Computed values

[rev-vdW-DF2] the reaction CH3CH2I* → CH2CH2I* + H* on Ir(111) precovered with 1.9 hfac per nm², 1.61 nm² cell, hfac: hexafluoroacetylacetonate (remark: this method missed its lab check on clean surfaces' barriers): Ea from the adsorbed reactant = 0.77 eV, reverse barrier height, Eb,rev, from products at infinite separation on the surface = 0.76 eV
[optB88-vdW//rev-vdW-DF2] HCOOH* dissociation to HCO* + OH* on Ru(0001) with 1.9 chd/nm² preadsorbed, 1.59 nm² cell, chd: 1,3-cyclohexadiene (remark: the same calculation in rev-vdW-DF2 missed its lab check on clean surfaces' barriers): Ea from the adsorbed reactant = 0.26 eV
[rev-vdW-DF2] hfac ligand transfer from BH2OC(CF3)(CHC(CF3)(O))* to the Rh(100) surface to give BH2*, hfac: hexafluoroacetylacetonate (remark: this method missed its lab check; a lower, chelated state may have been missed): Ea from the adsorbed reactant = 0.60 eV
[rev-vdW-DF2] reaction Mo((CH3)3CN)2(N(CH3)2)2* → Mo((CH3)3CN)2(CH3NCH2)(N(CH3)2)* + H* on Mo(110) precovered with 2.3 (CH3)3CN per nm², 1.75 nm² cell (remark: this method missed its lab check on clean surfaces' barriers): Ea from the adsorbed reactant = 0.55 eV
[rev-vdW-DF2] the reaction cyclo[C(CC)CCCHCH]* → CHCHC(CC)CC* on Al/Ru-terminated RuAl(110) (remark: this method missed its lab check): Ea from the adsorbed reactant = 1.46 eV
[rev-vdW-DF2] the reaction C2H2* → 2 CH* on Al-terminated NiAl(100) (remark: this method missed its lab check): Ea from the adsorbed reactant = 1.95 eV, apparent activation energy relative to the gas-phase reactant = -1.16 eV
[r2SCAN+rVV10//rev-vdW-DF2] the reaction Hf(cyclo[CCHCHCHCH])(Cp)* → Hf(Cp)* + cyclo[CCHCHCHCH]* on Hf/N-terminated HfN(100) (remark: the same calculation in rev-vdW-DF2 missed its lab check; DFT didn't follow the whole path): Ea from the adsorbed reactant = 1.53 eV
[RPBE//rev-vdW-DF2] SiH2I2* → SiHI2* + H* on CoSi2(111), Si-terminated, 0.7 iPr-DAD nm⁻² precoverage, 1.49 nm² cell, iPr-dad: 1,4-diisopropyl-1,4-diazabutadiene (remark: the saddle is mainly another motion than the bond's breaking; the reactant is unbound in this method, so this means little): Ea from the adsorbed reactant = 0.37 eV